Compound, Space group, Functional, Result
Hf4Mo2C3As3, C2/c, DFT (r2SCAN), density of electronic states at εF 0.27 per eV per atom
Cu2HfSe2S, C2/m, r2SCAN shifted to the HSE06 gap, refractive index in the long-wavelength limit 2.95; ion-clamped dielectric constant 8.71; index of refraction at 589 nm 3.41; optical birefringence (λ → ∞) 0.130; birefringence at 589 nm 0.313; direct absorption onset at α = 1 μm⁻¹ 1.70 eV
LiCu2BP2O8(OH)2, C2/c, DFT (r2SCAN), shortest H–O bond length 0.97 Å; shortest B–O bond length 1.47 Å; shortest P–O bond length 1.53 Å; shortest Cu–O bond length 1.94 Å; shortest Li–O bond length 2.06 Å
CaAg4Al8, I4/mmm, DFT (r2SCAN), ⟨V_Bader⟩(Ca) 14.3 Å3; ⟨V_Bader⟩(Ag) 23.3 Å3; ⟨V_Bader⟩(Al) 15.1 Å3
Hf3Co2, Immm, DFT (r2SCAN), reflectivity at 450 nm 56 %; reflectivity at 550 nm 58 %; reflectivity at 633 nm 59 %; reflectivity at 650 nm 58 %
La5Pd2As, I4/mcm, DFT (r2SCAN), As 4s orbital occupancy per atom 1.6; normalized first moment of the occupied As 4s projected density of states about EF -10.78 eV; As 4p orbital occupancy per atom 3.8; normalized first moment of the occupied As 4p projected density of states about EF -2.87 eV
RuAs4, P21/c, DFT (r2SCAN), splitting of the top two valence bands 0.09 eV
K2ZnSiTe4, I-42m, r2SCAN+rVV10, volume 31.1 Å³/atom
Ni5Ir2Zn, Fmm2, DFT (r2SCAN), electronic density of states N(EF) with SO coupling 1.15 per eV per atom; cohesive energy per atom with spin-orbit coupling (SOC) 4.68 eV atom⁻¹
NbTcS4, Pm, r2SCAN+rVV10, conduction-band effective mass along b 1.8 m_e; effective mass mn* for electrons 2° away from the a axis 3.7 m_e; electron m* at 2° relative to the a–b plane normal 37 m_e
C21H13NOS2, P-1, r2SCAN+rVV10, electric field gradient Vzz at O 16.0 ×10²¹ V/m²; EFG asymmetry (O) 0.22; O quadrupolar coupling magnitude 9.92 MHz; position of the highest-frequency peak in the oxygen NQR spectrum 2.95 MHz; electric field gradient Vzz at N -6.91 ×10²¹ V/m²; EFG asymmetry (N) 0.45
TaVCo, Amm2, DFT (r2SCAN), volume 13.7 Å³/atom